Calculated properties

Calculations on BaSr2GaO4F (I4/mcm) with HSE06 yield a theoretical band gap of 5.71 eV.
Calculations on Ag3Ga2BiSe6 (C2/m) (on the lattice of Ag3InGa2Se6) with r2SCAN yield a theoretical band gap of 0.00 eV.
Calculations on C2H8N2 (P21/c) (at 2 GPa) with DSH yield a theoretical band gap of 8.15 eV.
Calculations on TiSnTaS6 (P3m1) with HSE06+D3(BJ) yield a theoretical band gap of 0.00 eV.
Calculations on LaPdCuZn (R3m) with HSE06 yield a theoretical band gap of 0.00 eV.
With r²SCAN+D3(BJ), we obtain for C3H6N10Se3 (P1) (at 2 GPa) a theoretical band gap of 0.30 eV.
Calculations on YRu3Si2 (P6/mmm) with r2SCAN yield a theoretical band gap of 0.00 eV.
With HSE06, we obtain for FePd2Zn (I4/mmm) (spins parallel) a theoretical band gap of 0.00 eV.
With MS0, we obtain for Ca5Ga2As4 (Cmce) a theoretical band gap of 0.00 eV.
Calculations on C2Cl4N3P (Cmcm) (+1.5% biaxial strain in the (010) plane, other dimensions held) with HSE06+D3 yield a theoretical band gap of 4.98 eV.
Calculations on RhCo2Ru2Al5 (P4/mmm) with LAK yield a theoretical band gap of 0.00 eV.
Calculations on Pd3Zn (Imm2) with r2SCAN yield a theoretical band gap of 0.00 eV.